Calculated properties

crystal & space group & case & method & remark & result & measured \\
\hline
orthorhombic Sc$_4$Sb$_3$Te & No. 65 & - & DFT-LDA & - & electronic density of states near the Fermi level (within about 0.4 eV) 0.401 states/eV per atom & - \\
(010)-oriented monoclinic Ba$_2$HgPSb surface & No. 11 & 11.7 Å slab & r2SCAN+SOC & - & E$_{vac}$ − E$_{CBM}$ 2.97 eV & - \\
tetragonal Mg$_2$HfPd$_9$ & No. 123 & indium substituting for magnesium, substitution level 1/4 & WC & - & electronic density of states near the Fermi level (within about 0.4 eV) 0.763 states/eV per atom & - \\
tetragonal Y$_4$AsSe$_3$ & No. 139 & - & r2SCAN meta-GGA & - & a 5.768 Å; unit cell dimension c 11.59 Å & - \\
monoclinic La$_5$TlSeS$_3$ & No. 8 & - & r2SCAN meta-GGA & - & mass density 6.343 g/cc; mean nearest-neighbor separation 2.978 Å; a 13.60 Å; b 6.074 Å; unit cell dimension c 9.617 Å; lattice parameter β (conventional cell) 134.9 deg & - \\
(100)-oriented tetragonal ordered Mg$_{0.2}$Hg$_{0.8}$Se surface & No. 119 & 6.5 Å slab & DFT (PBEsol) & - & surface energy per unit area 0.28 J/m2 & - \\
(110)-oriented tetragonal Hf$_2$Pt$_3$Pd surface & No. 99 & 9.7 Å slab & HSE06 hybrid DFT & doubtful: it includes the strain energy of another functional's geometry & surface energy per unit area 1.50 J/m2 & - \\
D022 vanadium trialuminide & - & rhodium substituting for vanadium, substitution level 1/9 & r2SCAN meta-GGA & - & electronic density of states near the Fermi level (within about 0.4 eV) 0.251 states/eV per atom & - \\
Cu3AsSe4 & I-42m & Mg substituting for As, 1 in 4 & r2SCAN meta-GGA & - & electronic density of states near the Fermi level (within about 0.4 eV) 0.474 states/eV per atom & - \\
rutile tin dioxide & - & palladium substituting for tin, 6.25% Pd doping & DD-RSH-CAM & - & calculated widest band gap in the vicinity of the Fermi level 4.672 eV; calculated gap between the highest occupied and lowest unoccupied levels 4.672 eV & undoped SnO2 (rutile, P42/mnm): band gap 3.6 eV (single crystal) \\
orthorhombic-II hafnium oxide & - & manganese substituting for hafnium, substitution level 1/8 & HSE06 hybrid DFT & doubtful & substitutional energy 6.94 eV & - \\
Ti3V2C5 & C2/m & - & rMS-RPBEl & - & V/N 9.7 Å³/atom & - \\
cubic ordered Ta$_{0.25}$Nb$_{0.75}$Co$_3$ & No. 229 & - & MS1 & doubtful: it includes the strain energy of another functional's geometry & energy of mixing ΔE$_{mix}$ (reference states: TaCo$_3$ and NbCo$_3$, both in space group Pm-3m) 0.381 meV/atom & - \\
ScOBr & Pmmn & - & HSE06+D3(BJ) & - & calculated E$_{gap}$ 4.81 eV & - \\
tetragonal Zr$_{12}$AgAl$_3$ & No. 123 & neutral antisite aluminum on the zirconium sublattice (site 5 of 5), 32-atom supercell, referenced to the pure elements & r2SCAN meta-GGA & - & E$_{form}$ -0.06 eV & - \\
TiAl12 & Im-3 & (001) surface, 3.8 Å film & MS1 & - & calculated E$_{gap}$ 0.00 eV & - \\